{"formula": "BaSb2Sr2", "sg": "P-3m1", "xc": "GGA-PBEsol", "remark": "doubtful", "average high-frequency dielectric constant": 9.886, "orientationally averaged refractive index in the long-wavelength limit": 3.144}
{"formula": "Ca2Bi2O7", "sg": "C2/m", "case": "on the lattice of Ca2V2O7", "xc": "r2SCAN+D3(BJ)", "remark": "doubtful", "average high-frequency dielectric constant": 4.600, "orientationally averaged refractive index in the long-wavelength limit": 2.145}
{"formula": "CaPb2SnTe4", "sg": "P4/mmm", "case": "+2.4% biaxial strain in the (001) plane, other dimensions held", "xc": "GGA-PBEsol", "remark": "doubtful", "average high-frequency dielectric constant": 23.16, "orientationally averaged refractive index in the long-wavelength limit": 4.812}
{"formula": "AgS4Sr2Y", "sg": "P2/m", "xc": "GGA-PBEsol", "remark": "doubtful", "average high-frequency dielectric constant": 6.377, "orientationally averaged refractive index in the long-wavelength limit": 2.525}